Cd substituting for Sn in MoSn2 (I4/mcm) (1 in 16) was studied in HSE, where its energy of substitution equals 1.04 eV. Within HSE, Ir_Cu in stannite CZGS (on 1 of 8 sublattice sites) (remark: doubtful: a hybrid seldom loses a moment, so this one has probably kept a false state from its start) is found to have a calculated maximum bandgap in the neighbourhood of the Fermi energy of 0.622 eV, a calculated highest occupied to lowest unoccupied eigenvalue gap of 0.000 eV, a total spin moment ms of the cell of 0.000 Bohr magnetons and a maximum site-projected spin moment of 0.001 Bohr magnetons. Experiment gives undoped Cu2ZnGeS4 (stannite, I-42m) a band gap of 2.25 eV (300 K, direct). Mo3WS2Te6 (Cm, no. 8) was studied in GGA-PBEsol, where its calculated maximum bandgap in the neighbourhood of the Fermi energy equals 0.488 eV and its calculated highest occupied to lowest unoccupied eigenvalue gap equals 0.488 eV. Within r2SCAN+D3(BJ), TiZr3Te12 (Cm, no. 8) is found to have a mean atomic volume of 28.9 Å³ per atom. Ag_Ru (site 1 of 3) in Ru2Ge3 (P-4c2, no. 116) (on 1 of 16 sublattice sites) was studied in N12 (remark: doubtful: it includes the strain energy of another functional's geometry), where its energy of substitution equals 3.56 eV. Within GGA-PBEsol, AlGa2N2P (C2, no. 5) (remark: doubtful: it relaxed to a cell whose proportions differ from the given one's by over 8%) is found to have a mean atomic volume of 13.7 Å³ per atom. Within SevenNet-l3i5 (machine-learned potential), P substituting for S (site 1 of 2) in Ag2Ga2S3Te (C2) (1 in 12) is found to have an energy of substitution of 1.04 eV. Within rev-vdW-DF2, the (100) surface of HfZrNb2Si2 (I4mm) (7.6 Å film) is found to have a workfunction of 4.19 eV. Within MS-B86bl, Ca_Y in yttrium disilicide (P6/mmm, no. 191) (on 1 of 8 sublattice sites) (remark: doubtful: it includes the strain energy of another functional's geometry) is found to have an energy of substitution of 0.88 eV. Y4P3Bi (Pm-3m, no. 221) was studied in PET-OMat-S (machine-learned potential), where its mean atomic volume equals 25.1 Å³ per atom. Within MS0, SiSTe (P2_1/c, no. 14) is found to have a lowest photon energy hν with α ≥ 10 μm⁻¹ of 2.894 eV, a reflectance at 589 nm of 20.99 %, a 589 nm refractive index of 2.691, an extinction coefficient at 589 nm of 0.000, a 193 nm refractive index of 2.275 and an extinction coefficient at 193 nm of 1.665. N_i (q = 0) in Al3Pt2Y (P-3m1, no. 164) (54-atom simulation cell, with respect to the elemental phases) was studied in r2SCAN+D3(BJ) (remark: doubtful: it includes the strain energy of another functional's geometry), where its formation energy E_f equals -1.44 eV.